First-principles data

We ran SevenNet-0+D3(BJ) (machine-learned potential) on a two-dimensional crystal of Bi₂AsSbSe₃Te₃ and found that its enthalpy of mixing from the two-dimensional end members Bi₃SbSe₃Te₃ and As₃SbSe₃Te₃ of the same structure type is 10.87 meV/atom.
We ran SevenNet-0+D3(BJ) (machine-learned potential) on a two-dimensional crystal of BiAs₂SbSe₃Te₃ and found that its enthalpy of mixing from the two-dimensional end members Bi₃SbSe₃Te₃ and As₃SbSe₃Te₃ of the same structure type is 9.497 meV/atom.